DFT results

## clean (110) facet of Cu, reaction MoCl5 → MoCl4* + Cl* at a full inhibitor layer of butanethiol (bound by BuSH → C4H9S* + ½ H2; 5.6 per nm²), less one molecule per cell,, 1.08 nm² supercell, gas pressure 10 Pa
transition-state theory on optB88-vdW//r²SCAN+rVV10 results
remark: not checked against measurements; from a constrained structure, not a true saddle; the inhibitors move aside, over an unknown barrier; the top may be a constrained point on the way into the layer; with estimated vibrations
log10(k_rev/s⁻¹) at 400 °C: 2.6
log10 of the fraction of impinging molecules that react at 400 °C: -0.3

## 4H-SiC(0001):H (one Si–H bond per topmost Si), reaction Si-H* + MoCl5 → Si-Cl* + MoHCl4, 0.98 nm² supercell, gas pressure 10 Pa
transition-state theory on HSE06-D3(BJ)//r²SCAN+rVV10 results
remark: r2SCAN+rVV10 missed its lab check on sticking probabilities; on the hexagonally stacked one of this polytype's two terraces
E_a(from adsorbed state, 250 °C) in the Arrhenius rate law: 1.22 eV
log10 of the first-order rate constant for reaction of the adsorbed species, in s⁻¹, at 250 °C: 0.0
log10(k_rev/s⁻¹) at 250 °C: -5.2
log10 of the fraction of impinging molecules that react at 250 °C: -12.1

## bare TiN(100), reaction [C5H8N]* + Ru(tmm)(CO)3 → [C5H8N]Ru(tmm)(CO)2* + CO (Ru(tmm)(CO)3 = tricarbonyl(trimethylenemethane)ruthenium) at a full inhibitor layer of pentanenitrile (bound by BuCN → C5H8N* + ½ H2; 2.8 per nm²), less one molecule per cell,, 1.78 nm² cell
rev-vdW-DF2//r²SCAN+rVV10 results
remark: not checked against measurements; a higher saddle may lie on the way; an unconfirmed saddle
apparent barrier (transition state vs. separated reactants): 1.14 eV
E_TS − E_IS, with the adsorbed state as initial state (IS): 2.06 eV

## Si0.5Ge0.5(100)-(2×1), with one H on each dimer atom, reaction Si-H* + RuCp2 → Si-Ru(C5H5)* + CpH (with further changes of bonds; RuCp2 = bis(cyclopentadienyl)ruthenium), 1.22 nm² cell, gas at 10 Pa
transition-state theory on HSE06-D3(BJ)//r²SCAN+rVV10 results
remark: r2SCAN+rVV10 missed its lab check on sticking probabilities; one random arrangement of the alloy
E_a(from adsorbed state, 250 °C) in the Arrhenius rate law: 1.77 eV
log10 of the first-order rate constant for reaction of the adsorbed species, in s⁻¹, at 250 °C: -4.2
log10(k_rev/s⁻¹) at 250 °C: 12.0
log10 of the fraction of impinging molecules that react at 250 °C: -14.7

## clean (110) facet of W, reaction [C4H9S]* + MoCp2H2 → H* + [C4H9S]MoH(C5H5)2 (MoCp2H2 = bis(cyclopentadienyl)dihydridomolybdenum) at a full inhibitor layer of butanethiol (bound by BuSH → C4H9S* + ½ H2; 6.1 per nm²), less one molecule per cell,, 1.48 nm² supercell, gas pressure 10 Pa
transition-state theory on r²SCAN+rVV10 results
remark: not checked against measurements; from a constrained structure, not a true saddle; other bonds change too; the reference layer relaxed to a lower form; the top may be a constrained point on the way into the layer; with estimated vibrations
log10 of the net rate per site in s⁻¹ at 150 °C, ignoring competing reactions: -32.0
log10 of the net rate per site in s⁻¹ at 250 °C, ignoring competing reactions: -26.1
log10 of the net rate per site in s⁻¹ at 350 °C, ignoring competing reactions: -22.0

## amorphous Si3N4 with 4.3 NH2 and 4.3 NH per nm², triisobutylaluminium adsorbed, 2.33 nm² cell, gas at 10 Pa
transition-state theory on ωB97M-V//r²SCAN+rVV10 results
remark: not checked against measurements; one patch of a glass that a learned potential made; the slab has a lower form
log₁₀ of the equilibrium fractional surface coverage of the undissociated molecule at 250 °C, reactions excluded: 0.0

## clean (110) facet of Ta, reaction Ru(tmm)(CO)3 → C7H5O3Ru* + H* (by C-H scission; Ru(tmm)(CO)3 = tricarbonyl(trimethylenemethane)ruthenium), 1.23 nm² supercell, gas pressure 10 Pa
transition-state theory on optB88-vdW//r²SCAN+rVV10 results
remark: r2SCAN+rVV10 missed its lab check on sticking probabilities; the adsorbed molecule has a nearly broken bond
E_a(from adsorbed state, 250 °C) in the Arrhenius rate law: 0.50 eV
log10 of the first-order rate constant for reaction of the adsorbed species, in s⁻¹, at 250 °C: 8.4

## clean (110) facet of Mo, MoF6 adsorbed on a full inhibitor layer of ethanol (bound by EtOH → C2H5O* + ½ H2; 5.9 per nm²), less one molecule per cell,, 1.54 nm² supercell
transition-state theory on r²SCAN+rVV10 results
remark: not checked against measurements; the inhibitors move aside, over an unknown barrier; the reference layer relaxed to a lower form; with estimated vibrations
Arrhenius desorption activation energy of the intact molecule at 400 °C: 4.03 eV
log10 A (s⁻¹), molecular desorption, 400 °C: 16.2
log10[k_des,mol (s⁻¹)] at 250 °C: -22.7
log10[k_des,mol (s⁻¹)] at 400 °C: -14.0
log10[k_des,mol (s⁻¹)] at 550 °C: -8.5

## a-Al2O3 with a surface OH coverage of 7.2 per nm², MoCl5 adsorbed on a full inhibitor layer of phenylphosphonic acid (bound by PhPO3H2 + OH* → PC6H6O3* + H2O; 3.6 per nm²), less one molecule per cell,, 1.11 nm² supercell, gas pressure 10 Pa
transition-state theory on HSE06-D3(BJ)//r²SCAN+rVV10 results
remark: not checked against measurements; one patch of a glass that a learned potential made; the reference layer relaxed to a lower form; the slab has a lower form; with estimated vibrations
log₁₀ of the equilibrium fractional surface coverage of the undissociated molecule at 400 °C, reactions excluded: -5.8

## clean (0001) facet of Ru, reaction HfCp2Me2 → C12H15Hf* + H* (by C-H scission; HfCp2Me2 = bis(cyclopentadienyl)dimethylhafnium) at a full inhibitor layer of (dimethylamino)trimethylsilane (bound by SiMe3(NMe2) → SiC5H14N* + ½ H2; 1.9 per nm²), less one molecule per cell,, 1.57 nm² supercell
rev-vdW-DF2//r²SCAN+rVV10 results
remark: not checked against measurements; an unconfirmed saddle; the inhibitors move aside, over an unknown barrier
apparent barrier (transition state vs. separated reactants): -1.00 eV
E_TS − E_IS, with the adsorbed state as initial state (IS): 0.14 eV
ΔE_TS, inhibited minus uninhibited surface, each at its best site: 0.03 eV

## a-HfO2 with a surface OH coverage of 6.7 per nm², reaction HfCl4 → HfCl3* + Cl* at a full inhibitor layer of 1,2-ethanedithiol (bound by ethanedithiol + OH* → C2H5S2* + H2O; 3.3 per nm²), 1.19 nm² supercell, gas pressure 10 Pa
transition-state theory on ωB97M-V//r²SCAN+rVV10 results
remark: not checked against measurements; one patch of a glass that a learned potential made; the product can fall back, so it assumes a further step that takes 1 s; with estimated vibrations
log10 of the net rate per site in s⁻¹ at 150 °C, ignoring competing reactions: -6.8
log10 of the net rate per site in s⁻¹ at 250 °C, ignoring competing reactions: -7.4
log10 of the net rate per site in s⁻¹ at 350 °C, ignoring competing reactions: -8.3

## a-SiO2 with a surface OH coverage of 4.1 per nm², hydridodimethylaluminium adsorbed on a full inhibitor layer of (dimethylamino)trimethylsilane (bound by SiMe3(NMe2) + H* → SiC3H9* + C2H7N; 2.8 per nm²), 1.45 nm² supercell, gas pressure 10 Pa
transition-state theory on r²SCAN+rVV10 results
remark: not checked against measurements; one patch of a glass that a learned potential made; the slab has a lower form; with estimated vibrations
log₁₀ of the equilibrium fractional surface coverage of the undissociated molecule at 250 °C, reactions excluded: -7.7

## amorphous MoO3, OH coverage 4.1 nm⁻² (native MoOx model), reaction Ru(EtCp)2 → C14H17Ru* + H* (by C-H scission; Ru(EtCp)2 = bis(ethylcyclopentadienyl)ruthenium) at a full inhibitor layer of ethanol (bound by EtOH + OH* → C2H5O* + H2O; 3.4 per nm²), less one molecule per cell,, 1.46 nm² supercell
optB88-vdW//r²SCAN+rVV10 results
remark: not checked against measurements; one patch of a glass that a learned potential made
E(adsorbed products) − E(separated reactants): -1.19 eV

## wurtzite-type CoO(0001) surface with a bridging OH coverage of 5.7 nm⁻² (model of the native oxide of Co), reaction Ru(tmm)(CO)3 → Ru(tmm)(CO)2* + CO (Ru(tmm)(CO)3 = tricarbonyl(trimethylenemethane)ruthenium) at a full inhibitor layer of 3-hexyne (bound by hexyne + H* → C6H11*; 2.8 per nm²), less one molecule per cell,, 1.40 nm² supercell, gas pressure 10 Pa
transition-state theory on optB88-vdW//r²SCAN+rVV10 results
remark: not checked against measurements; an unconfirmed saddle; this method nearly closes the oxide's gap; with estimated vibrations
log10 of the net rate per site in s⁻¹ at 150 °C, ignoring competing reactions: -9.6
log10 of the net rate per site in s⁻¹ at 250 °C, ignoring competing reactions: -7.9
log10 of the net rate per site in s⁻¹ at 350 °C, ignoring competing reactions: -6.7

## Si(100)-(2×1), with one OH and one H on each dimer, and every OH on the same side of the row, methoxo(methyl)bis(methylcyclopentadienyl)hafnium adsorbed, 1.18 nm² cell, gas at 10 Pa
transition-state theory on ωB97M-V//r²SCAN+rVV10 results
remark: not checked against measurements
log₁₀ of the equilibrium fractional surface coverage of the undissociated molecule at 250 °C, reactions excluded: -6.2

## amorphous WO3 with 4.1 OH per nm² (a model of tungsten's native oxide), reaction O-H* + MoO2Cl2 → O-MoO2Cl* + HCl at a full inhibitor layer of butylphosphonic acid (bound by BuPO3H2 + OH* → PC4H10O3* + H2O; 1.4 per nm²), 1.46 nm² cell
HSE06-D3(BJ)//r²SCAN+rVV10 results
remark: not checked against measurements; one patch of a glass that a learned potential made
E(adsorbed products) − E(separated reactants): -0.45 eV
overall reaction energy, separated reactants to separated products: -0.01 eV